Calculated properties

[r2SCAN meta-GGA] triclinic Ag4Hg3Sn2Se9 [P1], (10-1) surface: surface formation energy = 0.20 J m-2
[r2SCAN+rVV10, against HSE06's band edges] monoclinic AgGaTeS [Cc], Ni_Ga center: E_A − E_V = 0.52 eV, deepest defect level measured from the nearest band edge = 0.52 eV, photon energy ħω_max at the maximum of the defect emission band = 0.95 eV, classical barrier for nonradiative carrier capture = 1.42 eV
[HSE06, as a correction to r2SCAN+rVV10] orthorhombic MnV2O5 [Cmcm], (010) surface (remark: about 0.9 eV less on a face of like energy): HSE06 ionization potential = 6.48 eV, E_vac − E_CBM (HSE06, most stable face) = 4.79 eV
[HSE06+D3] tetragonal CuInGeS4 [I-4]: net magnetization = 0.00 Bohr magnetons per atom